First-principles data

RPBE//rev-vdW-DF2 predicts that bond scission in SiH3N(CH3)2* yielding SiH2N(CH3)2* + H* on hexagonal MoSi2(10-11) terminated by Si atoms has an apparent activation energy relative to the gas-phase reactant of 0.97 eV. HSE06 on r2SCAN geometries predicts that an O atom (bonded to 4 In; 3.23 Å from the defect) at an O vacancy holding two H (charge 0; as two H on metals; the missing O was bonded to 4 In; nearest metals In at 2.0 Å, In at 2.1 Å, In at 2.9 Å, In at 3.2 Å and In at 3.6 Å) in amorphous form of In2O3 (remark: such values missed their lab check; a learned potential made the glass; the structure isn't a minimum in HSE06) has a ¹⁷O C_Q of 2.41 MHz. RPBE//r2SCAN+rVV10 predicts that the reaction PhSH → SPh* + H* (by S-H scission, on the surface's metal atoms; PhSH = benzenethiol) on bare TiN(100) surface (supercell area of 1.16 nm²) (remark: r2SCAN+rVV10 missed its lab check on barriers; a structure isn't fully relaxed) has an activation energy Ea referenced to the adsorbed state of 0.53 eV and a saddle-point energy relative to the isolated reactants of 0.85 eV. r2SCAN+rVV10 gives MoOCl4 on H-terminated diamond(100)-(2×1), one H per dimer atom (non-dissociative adsorption, θ = 0.99 nm⁻²) (remark: the gap nearly closes, so it's sensitive to the cell and method) a shortest non-bonded adsorbate Cl to surface H distance of 2.88 Å, a largest adsorption-induced change in Mo-Cl bond length of 0.033 Å and a largest adsorption-induced change in Mo-O bond length of -0.004 Å. DFT-PBEsol predicts that wurtzite GaN with Zn on 12.5% of the cation sites and Zr on 12.5% of the cation sites (stress-free, one quasi-random Ga36Zn6Zr6N48 cell) (remark: not checked against measurements) has a static relative permittivity εr normal to c at constant strain of 11.53 and a low-frequency dielectric constant for E ∥ c, clamped cell of 15.54. r2SCAN+rVV10 predicts that the reaction C3H8(g) → CH(CH3)2* + H* (dissociative adsorption; CH(CH3)2 goes to the Si atom and H to the C atom) at two bonded surface atoms (bare Si and bare C) on otherwise H-passivated 4H-SiC(11-20) (surface supercell of 1.07 nm²) has a ZPE shift of the forward reaction barrier, from the adsorbed state of -0.13 eV, a ΔZPE of the transition state relative to the separated reactants of -0.14 eV, a ZPE correction to the adsorption energy of the unreacted adsorbed state of -0.02 eV and a zero-point energy correction to the reaction energy from the separated reactants to the product of -0.01 eV. HSE06 on r2SCAN geometries gives an O atom (bonded to 1 In and 2 Ga; to 2 In and 2 Ga without the defect; 2.40 Å from the defect) at an O vacancy holding two H (charge +2; as one H on metal and a hydroxyl; the missing O was bonded to 1 In and 3 Ga; nearest metals Ga at 1.9 Å, Ga at 2.2 Å, Ga at 2.3 Å, In at 2.5 Å and Ga at 3.6 Å) in amorphous indium gallium oxide with an atomic In:Ga ratio of 1:5 (remark: such values missed their lab check; a learned potential made the glass; the sign means little, as η is near 1) a ¹⁷O C_Q of -3.36 MHz. r2SCAN+rVV10 predicts that the etch step (*Si)2(*SiBr)SiBr + HBr(g) → (*Si)2SiBr2 + *SiHBr (HBr breaking the Si-Si dimer bond) on Si(100)-(2×1) slab fully Br-capped at the dimers, one Br per dimer atom (cell area 1.18 nm²) has a difference in zero-point energy between the transition state and the adsorbed state (TS minus adsorbed) of -0.03 eV, a zero-point correction to the apparent activation barrier, measured from the separated reactants of -0.01 eV, a ZPE correction to the adsorption energy before reaction of 0.02 eV and a zero-point energy correction to the reaction energy, from separated reactants to product of 0.07 eV.